Simulation summary

FeBe₄Al [#216] by phonons alone in r2SCAN, at 300 K => electron MFP at 300 K from r²SCAN 4.8 nm
MgRhGe [#129] by phonons alone in r2SCAN, at 300 K => electron MFP at 300 K from r²SCAN 6.1 nm
CaC₆ [#191] by phonons alone in r2SCAN, at 300 K => electron MFP at 300 K from r²SCAN 5.0 nm
Nb3MoN4 [P-6m2] by phonons alone in r2SCAN, at 300 K => electron MFP at 300 K from r²SCAN 7.6 nm